Computed values

## LiNi₃O₄ [C2/m], start: r²SCAN+U
DFT (r2SCAN+U) results
Hubbard-corrected r2SCAN band gap underlying one-shot GW: 0.21 eV

## murdochite-type Ni₆MnO₈, start: r²SCAN+U
DFT (r2SCAN+U) results
Hubbard-corrected r2SCAN band gap underlying one-shot GW: 2.36 eV

## NaV2O4 [C2/c], start: r²SCAN+U
DFT (r2SCAN+U) results
Hubbard-corrected r2SCAN band gap underlying one-shot GW: 0.49 eV